Simulation summary

ZrV2N [P4/nmm] was studied in PBEsol, where its near-Fermi-level density of states (DOS, window half-width ≈ 0.4 eV) equals 0.826 states/eV per atom.
Within optB88-vdW, triclinic ZrMo₃S₇Cl [P1, No. 1] (pair in the middle configuration) is found to have a near-Fermi-level density of states (DOS, window half-width ≈ 0.4 eV) of 0.194 states/eV per atom.
A neutral B interstitial defect in orthorhombic ZrIrGa₂ [Cmcm, No. 63] (supercell of 32 atoms) was studied in LDA, where its near-Fermi-level density of states (DOS, window half-width ≈ 0.4 eV) equals 0.404 states/eV per atom.
Al on the Zn site in hexagonal Hf₄ZnInN₂ [P6̄m2, No. 187] (sublattice concentration 1/4) was studied in r2SCAN, where its near-Fermi-level density of states (DOS, window half-width ≈ 0.4 eV) equals 0.313 states/eV per atom.
Within r²SCAN+SOC, a neutral B interstitial defect in trigonal Ag₅Pb₂O₆ [P3̄1m, No. 162] (supercell of 26 atoms) is found to have a near-Fermi-level density of states (DOS, window half-width ≈ 0.4 eV) of 0.062 states/eV per atom.
Within OFR2, TiNb2V2B6 [Cmmm] is found to have a near-Fermi-level density of states (DOS, window half-width ≈ 0.4 eV) of 0.263 states/eV per atom.
Within HSEsol, tetragonal LaTa₂Ir₂ [I4/mmm, No. 139] is found to have a near-Fermi-level density of states (DOS, window half-width ≈ 0.4 eV) of 0.496 states/eV per atom, a Voigt–Reuss–Hill shear modulus of 63.61 GPa, an aggregate Young's modulus Y (VRH) of 170.2 GPa, a single-crystal elastic constant C11 of 288.1 GPa, a single-crystal elastic constant C12 of 140.2 GPa and a single-crystal elastic constant C13 of 127.3 GPa.
Within PBEsol, C on the N site in cubic Ca₈PN₄ [F4̄3m, No. 216] (6.25% C substitution) (remark: doubtful: the average over energy may be far from the value at the Fermi level itself, and can even change the other way) is found to have a near-Fermi-level density of states (DOS, window half-width ≈ 0.4 eV) of 0.246 states/eV per atom.